Calculated properties

Q: What does r²SCAN give for an In atom (neighbours O at 2.09, 2.12, 2.15, 2.23 and 2.34 Å; H at 1.86 Å; nearest metal In at 3.19 Å; 1.86 Å from the defect) at interstitial H (charge -1; as H on metal; nearest metals In at 1.9 Å, In at 2.2 Å, In at 2.5 Å, In at 3.4 Å and In at 3.6 Å) in a-In–Ga–Zn–O with cation ratio In:Ga:Zn = 10:1:1 (remark: not checked against measurements; a learned potential made the glass; usually not the lowest form at this charge; includes a lasting rearrangement of the glass; without the cell's charged background, about 0.2 eV higher per unit of positive charge; with the core hole its sign may differ)?
A: The ΔE_B(In 1s, initial state) with respect to the pristine-film In average is -0.44 eV and the initial-state In 1s core-level shift (CLS) from the same atom's binding energy in the pristine structure is 0.28 eV.

Q: What does transition-state theory on HSE06-D3(BJ)//r²SCAN+rVV10 give for the reaction [C2H3O2]* + Hf(OiPr)4 → OiPr* + [C2H3O2]Hf(OiPr)3 (Hf(OiPr)4 = tetraisopropoxohafnium) at a full inhibitor layer of acetic acid (bound by AcOH + NH2* → C2H3O2* + NH3; 4.3 per nm²), less one molecule per cell, on a-Si3N4 slab terminated by NH2 (4.3 nm⁻²) and NH (4.3 nm⁻²) (1.16 nm² slab cell, gas phase at 10 Pa) (remark: not checked against measurements; crowded by its periodic images; from a constrained structure, not a true saddle; its edge-sharing tetrahedra may be unusually reactive; one patch of a glass that a learned potential made; the slab has a lower form; with estimated vibrations)?
A: The log10 of the forward rate constant from the adsorbed state (s⁻¹) at 250 °C is -7.9.

Q: What does r²SCAN+SOC + Boltzmann transport with a constant relaxation time give for rock-salt SnAs (Fm-3m) (r2SCAN structure) (remark: the same calculation in r2SCAN missed its lab check on Hall coefficients for a constant mean free path)?
A: The normal Hall coefficient at 295 K (low field, negative for n-type conduction) is -1.95 ×10⁻¹⁰ m³/C.

Task: estimate the scalar-relativistic r²SCAN result for an isolated pair of neutral Xe and Tl atoms (lowest electronic state found, spin-unrestricted).
Answer: net number of unpaired spins at a separation of 0.9 Å 1, net number of unpaired spins at a separation of 1 Å 1, net number of unpaired spins at a separation of 1.1 Å 1, net number of unpaired spins at a separation of 1.2 Å 1, net number of unpaired spins at a separation of 1.3 Å 1 and net number of unpaired spins at a separation of 1.4 Å 1

Q: What does RPBE//rev-vdW-DF2 give for Cu(hfac)2 adsorbed on Al-terminated θ-CuAl2(001) precovered with 3.8 C2H5 per nm² (1.83 nm² cell, hfac: hexafluoroacetylacetonate) (remark: the same calculation in rev-vdW-DF2 missed its lab check on clean surfaces; the surface itself rearranges)?
A: The adsorbate binding energy (negative = attractive) is 0.81 eV.

Task: estimate the rev-vdW-DF2 result for gaseous Al(C7H19Si2)2(C5H11Si) (C7H19Si2 has SMILES C[Si](C)(C)[CH-][Si](C)(C)C, C5H11Si has SMILES [CH-]=C[Si](C)(C)C) (from the crystal with space group P-1, 2 formula units per primitive cell).
Answer: μ 0.07 D and ⟨Al–C⟩ 1.963 Å

Task: estimate the HSE06 (partly with r²SCAN force constants) + T-matrix and Boltzmann transport result for Sn incorporated on the Hf sublattice in monoclinic HfO2 (neutral point defects, number density 1·10²⁰ cm⁻³) (remark: the same calculation in r2SCAN missed its lab check; the host's anharmonic force constants fit less well than usual).
Answer: average inverse relaxation time for phonon-defect scattering at 1.5 THz 1.8 ns⁻¹, average inverse relaxation time for phonon-defect scattering at 2 THz 6.8 ns⁻¹, average inverse relaxation time for phonon-defect scattering at 3 THz 16 ns⁻¹, average inverse relaxation time for phonon-defect scattering at 4 THz 22 ns⁻¹, average inverse relaxation time for phonon-defect scattering at 6 THz 25 ns⁻¹ and average inverse relaxation time for phonon-defect scattering at 8 THz 36 ns⁻¹

Q: What does LAK on r²SCAN geometries give for a Zn atom (neighbours O at 1.94, 1.96, 1.98 and 2.06 Å; nearest metal Zn at 2.92 Å; 2.43 Å from the defect) at interstitial H (charge +1; as a hydroxyl; nearest metals Zn at 2.4 Å, Zn at 2.5 Å, In at 2.5 Å, Zn at 2.5 Å and Ga at 2.6 Å) in a-In–Ga–Zn–O with cation ratio In:Ga:Zn = 5:1:6 (remark: such values missed their lab check; a learned potential made the glass; the sign means little, as η is near 1)?
A: The ⁶⁷Zn NMR quadrupolar coupling parameter C_Q is -15.5 MHz and the quadrupolar asymmetry is 0.99.